r2SCAN+rVV10 on rescaled rev-vdW-DF2 geometries gives one tungsten atom incorporated on the cobalt sublattice of CoSi2 at 3.8 Å below the Co/Si-terminated (110) face (remark: the same calculation in rev-vdW-DF2 missed its lab check on pure metals; metastable, as the impurity lies lower away from the site) a reaction energy for substituting W for Co, consuming solid W and forming ferromagnetic solid Co of 2.70 eV.

ωB97M-V//r2SCAN+rVV10 predicts that the reaction [C4H12NSi]* + Ru(cymene)(chd) → [C4H12NSi]Ru(cymene)* + chd (Ru(cymene)(chd) = (1,3-cyclohexadiene)(p-cymene)ruthenium) at a full inhibitor layer of bis(dimethylamino)dimethylsilane (bound by SiMe2(NMe2)2 + H* → SiC4H12N* + C2H7N; 0.7 per nm²) on methylated a-SiO2 representing SiOCH, with surface densities of 2.8 nm⁻² for Si-CH3 and 1.4 nm⁻² for OH (1.45 nm² cell) (remark: not checked against measurements; from a constrained structure, not a true saddle; one patch of a glass that a learned potential made; the products lie above the transition state; the slab may have a lower form; the top may be a constrained point on the way into the layer) has an ETS − E(separated reactants) of 1.47 eV.

LAK on r2SCAN geometries predicts that a Ga atom (neighbours O at 1.78, 1.84, 1.84 and 1.90 Å; nearest metal Zn at 2.82 Å; 3.33 Å from the defect) at interstitial H (charge 0; as H on metal; nearest metals Zn at 1.7 Å, Zn at 1.7 Å, In at 3.0 Å, Ga at 3.3 Å and Zn at 3.7 Å) in a-InGaZnO (In:Ga:Zn = 5:1:6) (remark: a learned potential made the glass; the structure isn't a minimum in HSE06; this form is never the stable one in HSE06) has an atomic s spin population ρs in the PAW sphere of -0.001 electrons, an atomic p spin population (PAW sphere) of -0.002 electrons and a d contribution to the atomic spin moment inside the PAW sphere of 0.002 electrons.

rev-vdW-DF2 gives an ordered monolayer of the thiol C8H18S (R-SH → RS* + ½ H2, R = octyl) on bare Rh(111) (4.02 molecules per nm², 1 per cell) (remark: not checked against measurements) an energy of reaction per attached molecule starting from the unfunctionalised substrate and the gas (negative if downhill) of -2.62 eV, an energy change per unit area on reaction of the gas with the uncoated surface (negative if energy is released) of -10.5 eV/nm² and a work function Φ of the uncoated substrate of 5.46 eV.

HSE06 ΔSCF on r2SCAN+rVV10 geometries gives a surface Al atom (bonded to 3 N, and to Cl of the adsorbate; level with the adsorbate-free surface's top heavy atom; Al-N 1.79 to 1.90 Å, Al-adsorbate Cl 2.32 Å; one of 2 alike) beside intact adsorbed TiCl4 on AlN(10-10) (clean surface) (coverage 1.08 per nm²) (remark: its lab check passed, but had no case like this; partly dissociated, with a bond stretched by over 18%; its calibration, in a metal, may not carry over) an Al 2p3/2 core-level binding energy (CLBE, from the surface's pre-adsorption vacuum level, aligned to one measured peak) of 77.91 eV.

rev-vdW-DF2 gives SiH3(NEt2) adsorbed on Ru(0001), with a quarter layer of O in hcp hollows (2×2) (coverage 0.99 per nm², reacted: split into SiC4H11N (on O and Ru) and 2 × H (on Ru), 2 Si-H bonds opened) (remark: not checked against measurements; other products may be lower) a ΔE_ads, reactive, from the gas phase (exothermic < 0) of -3.07 eV.

CCSD(T)//ωB97X-D3(BJ) gives the gas-phase dissociation ReMe3 → ReMe2 + CH3 (remark: not checked against measurements) a bond strength (BDE, 0 K) of 2.54 eV.

PBE0-D3(BJ)//ωB97X-D3(BJ) predicts that the gas-phase ion-pair formation e⁻ + SiMe2(OtBu) → SiMe(OtBu)⁺ + CH3⁻ + e⁻ (remark: not checked against measurements) has an Eth (thermochemical, 0 K) of 9.83 eV.

r2SCAN gives the point defect As_In in CuAu-I ordered In0.5Ga0.5As (space group P-4m2) (net spin 0 μB at charge +2 and 1 μB at charge +1) (remark: such energies were too low in their lab check) an E_opt (vertical), hole photoionization to the valence band from charge +2 of 0.28 eV.

PBEsol on HSE06 geometries predicts that As on N's site in β-Si3N4 (space group P63/m) (charge +1, spin 1/2, on the N site with 3 Si at a mean 1.73 Å, about C3h symmetry, nucleus: Si with 4 N at 1.72 to 1.74 Å, 4.39 Å from the atom with the most spin, mean of 6 alike) (remark: this charge is never the stable one) has a ∫(ρ↑ − ρ↓) dV over the atom's Voronoi cell of 0.001 electrons.

RPBE on r2SCAN+rVV10 geometries gives Sc single atom + V_Se(top) in free-standing 1H-MoSe2 monolayer (remark: the same calculation in r2SCAN+rVV10 missed its lab check) a binding energy at the most stable site, relative to the free atom (positive = bound) of 4.37 eV, an energy at the penetration transition state, referenced to the free atom of -0.43 eV, a most favourable site energy, adatom on the perfect sheet taken as zero of -3.07 eV and an energy relative to an adatom on the pristine sheet at the transition state for passing through of 0.87 eV.

HSE06 on r2SCAN geometries gives a Zn atom (bonded to 4 O; to 3 O without the defect; 2.63 Å from the defect) at interstitial H (charge -1; as a hydroxyl; nearest metals Zn at 2.5 Å, Zn at 2.6 Å, Zn at 2.7 Å, Ga at 2.8 Å and Ga at 2.8 Å) in a-InGaZnO (In:Ga:Zn = 1:3:6) (remark: such values missed their lab check; a learned potential made the glass; metals trap two of the electrons, and in HSE06 such forms are almost never as stable as charge +1) a ⁶⁷Zn quadrupolar coupling constant C_Q of 28.5 MHz.

rev-vdW-DF2 gives the reaction CH2C* → CHC* + H* on Hf/N-terminated HfN(100) (remark: this method missed its lab check; the program warned about an electronic state) an activation energy from the adsorbed reactant of 0.34 eV.

HSE06 predicts that the point defect Sn_Hf in monoclinic hafnium oxide (net spin 1 μB at charge -1 and 0 μB at charge -2) (remark: one charge is never the lowest (negative U); the host also self-traps holes; such energies were too low in their lab check) has a vertical emission energy for recombination of a valence band hole with the defect in charge state -2 of 3.16 eV and an E_opt (vertical), hole photoionization to the valence band from charge -1 of 5.45 eV.

HSE06 on r2SCAN geometries predicts that an O atom (bonded to 3 Ga; 3.23 Å from the defect) at an O vacancy holding two H (charge +2; as one H on metal and a hydroxyl; the missing O was bonded to 2 Ga and 2 Zn; nearest metals Ga at 1.8 Å, Zn at 2.2 Å, Ga at 2.3 Å, Zn at 2.5 Å and Ga at 3.2 Å) in non-crystalline Ga-Zn oxide of metal composition Ga:Zn = 5:1 (remark: such values missed their lab check; a learned potential made the glass) has a ¹⁷O quadrupole coupling C_Q (eQV_zz/h) of 5.20 MHz.

DD-RSH-CAM gives the point defect As_i in zincblende aluminum phosphide (remark: a lower state may be missing; this method missed its lab check) a lowest stable charge state of -1 e.

HISS predicts that Fe on Si's site in diamond cubic Si (space group Fd-3m) (net spin 4 μB at charge 0 and 5 μB at charge -1) (remark: the spin is unsure; this method missed its lab check) has an ε(−/0) − Ev of 0.50 eV and an Ec − ε(−/0) of 0.93 eV.

rev-vdW-DF2//r2SCAN+rVV10 gives SiMe(NMe2)3 adsorbed on hydroxylated α-Al2O3(0001), with 15.3 bridging OH per nm² (coverage 0.73 per nm², intact) (remark: not checked against measurements) a binding energy to the surface (negative if bound) of -0.70 eV.

HSE06 on r2SCAN geometries predicts that an O atom (bonded to 1 In, 1 Ga and 1 Zn; 3.78 Å from the defect) at interstitial H (charge -1; as a hydroxyl; nearest metals Ga at 2.4 Å, In at 2.6 Å, Zn at 2.9 Å, Ga at 3.1 Å and Ga at 3.3 Å) in a-InGaZnO (In:Ga:Zn = 1:1:2) (remark: such values missed their lab check; a learned potential made the glass; metals trap two of the electrons, and in HSE06 such forms are almost never as stable as charge +1; includes a lasting rearrangement of the glass) has a ¹⁷O quadrupole coupling C_Q (eQV_zz/h) of 4.77 MHz.

r2SCAN+rVV10 with HSE06 band edges predicts that the point defect C_i in rhombohedral bismuth telluride (in the growth that favours it most, with chemical potentials relative to the elements of 0 eV for C) (remark: a lower state may be missing; not checked against measurements) has an E_f(q = -2, EF = E_VBM) of 5.33 eV and a midgap formation energy of 4.49 eV.

LC-ωPBE-D3(BJ)/SMD//B3LYP-D4 predicts that V-O bond breaking by H2O2(aq), without O-O scission, in V2O5 modeled as a VO(OH)2-OVO(OH)2 cluster (3 further explicit waters, etchant at 1 mol/L, a path on which the metal first binds the new group) (remark: this method missed its lab check; in ωB97M-V/SMD it lies below a neighboring minimum, so is no barrier from that side; includes the metal's uptake of water; the metal may hold too few waters; forms with a further bridge, which can be much lower, were left out) has a ΔG of TS2 vs. separated reactants (H transfer, 25 °C) of 35.5 kJ mol⁻¹.

RPBE on rescaled rev-vdW-DF2 geometries predicts that one silver atom incorporated on the molybdenum sublattice of Mo3Si at 2.4 Å below the silicon-terminated (110) face (remark: the same calculation in rev-vdW-DF2 missed its lab check on pure metals) has a reaction energy ΔE for host + Ag(s) → Ag-substituted host + Mo(s) of 2.54 eV and a segregation energy E_seg with respect to the same type of site at a depth of 4.1 Å (negative if this site is favoured) of -0.27 eV.

DD-PBE0 gives an O vacancy in amorphous In-Ga-Zn oxide (In:Ga:Zn = 2:1:3) (162-atom sample no. 3, Fermi level at the conduction band minimum, against ½O2) (remark: a learned potential made the glass; not checked against measurements; corrected for the glass's own relaxation) a formation energy E^f[X^q] of the lowest-energy site, q = +2 of 2.12 eV.

r2SCAN+rVV10 predicts that an isolated slab with 5 metal-atom layers built from bulk P21/c Hf0.5Zr0.5O2 in the (-111) orientation (Hf and Zr in alternate planes, with 1 × (O replaced by 2 Cl) on each face per 44 Å² cell) (remark: the same calculation in HSE06 missed its lab check; the k-mesh can miss a band edge) has an IP (bulk VBM, higher-vacuum-level side) of 8.07 eV and a bulk-based ionization potential (IP) of the surface with lower E_vac of 8.04 eV.

optB88-vdW//rev-vdW-DF2 gives CH3N(CH)CH* → CH3NCH* + CH* on Al/Ir-terminated IrAl(110) (remark: not checked against measurements) a reaction energy with each species adsorbed separately of 0.45 eV.

r2SCAN predicts that H interstitial defect in a low-density amorphous InGaZnO4 network (5.53 g cm⁻³) (charge +1, as a hydroxyl whose O is bonded to Zn at 2.05 Å, In at 2.22 Å, In at 2.25 Å, with the next O 2.45 Å from H) (remark: a learned potential made the glass; this method's wavenumbers just missed their lab check) has an O-H stretching frequency in the harmonic approximation of 3738 1/cm, a R_O-H of 0.967 angstrom and a Bader charge of H of 0.59 e.

BEEF-vdW on rev-vdW-DF2 geometries gives an ordered monolayer of the phosphonic acid C7H9O3P (R-PO(OH)2 → RPO3H* + H*, R = benzyl, H* on a surface anion) on bare wurtzite ZnO(10-10) (2.39 molecules per nm², 2 per cell) (remark: this kind of calculation missed its lab check; such changes were mostly too negative; protons moved, so the layer isn't quite the equation's product) a ΔΦ (vacuum level shift, no band bending) of -0.50 eV.

detailed balance with unit sticking on r2SCAN+rVV10//rev-vdW-DF2 gives TiCpCl3 adsorbed on Al-terminated γ-TiAl(110) (remark: the same calculation in rev-vdW-DF2 missed its lab check on binding energies; the energy of spin polarization is rev-vdW-DF2's; the slab's lower magnetic state isn't used) a log₁₀ of the desorption rate coefficient in s⁻¹ at 200 °C of 7.8, a log₁₀ of the desorption rate coefficient in s⁻¹ at 300 °C of 9.3 and a log₁₀ of the desorption rate coefficient in s⁻¹ at 400 °C of 10.3.

RPBE//rev-vdW-DF2 gives the elementary step CHC* → CH* + C* on TaSi2(10-12) with Si termination (remark: not checked against measurements; the surface itself rearranges) a reaction energy with each species adsorbed separately of 0.55 eV.

RPBE + transition-state theory with r2SCAN vibrations predicts that TiSi (titanium monosilicide) (space group Pnma) (stoichiometric crystal) (remark: the same calculation in r2SCAN missed its lab check on diffusion in compounds; leaves out a mechanism that could be faster; a lower path may exist) has a -d ln D/d(1/kBT) at 300 °C, D being the net-transport (not tracer) diffusivity of Si along a of 4.66 eV, a log₁₀(Da / cm² s⁻¹) for net Si transport at 100 °C (non-tracer) of -62.2, a log₁₀(Da / cm² s⁻¹) for net Si transport at 300 °C (non-tracer) of -40.3 and a log₁₀(Da / cm² s⁻¹) for net Si transport at 400 °C (non-tracer) of -34.2.

transition-state theory on optB88-vdW//r2SCAN+rVV10 gives hexanethiol adsorbed on clean (111) facet of Cu (0.88 nm² cell) (remark: not checked against measurements; crowded by its periodic images) an Ea(molecular desorption, 250 °C) in the Arrhenius rate law of 1.16 eV, a common logarithm of k_des in s⁻¹ for the molecularly adsorbed species leaving intact at 150 °C of 4.3, a common logarithm of k_des in s⁻¹ for the molecularly adsorbed species leaving intact at 250 °C of 6.9, a common logarithm of k_des in s⁻¹ for the molecularly adsorbed species leaving intact at 350 °C of 8.7 and a common logarithm of k_des in s⁻¹ for the molecularly adsorbed species leaving intact at 450 °C of 10.0.

CCSD(T)//ωB97X-D3(BJ) gives the gas-phase reaction e + RuBr2(CO) → CO⁺ + RuBr2 + 2e (remark: not checked against measurements) an Eth (thermochemical, 0 K) of 15.31 eV.